We ran HSE06 on LuAlO3 in R3c and found that its net magnetic moment is 0.0 μB/atom.
When Lu2LiCl6 in C2/m is calculated with r2SCAN, the net magnetic moment is 0.0 μB/atom.
We ran r2SCAN on Sn8Mg15Pm in F-43m (remark: 4f moments left out) and found that its net magnetic moment is 0.0 μB/atom.
When K2NiF4-type dipotassium manganese tetrafluoride is calculated with HSE06, the net magnetic moment is 0.0 μB/atom.
When Mn4Sr4O11 in Amm2 is calculated with r2SCAN, the net magnetic moment is 0.0 μB/atom.
When VLi2NaO4 in I-42m is calculated with r2SCAN+D3, the net magnetic moment is 0.0 μB/atom.
When RaSr2Bi2 in P-3m1 is calculated with r2SCAN+rVV10, the net magnetic moment is 0.0 μB/atom.
We ran r2SCAN on Al3Pt2Ce in P6/mmm and found that its net magnetic moment is 0.0 μB/atom.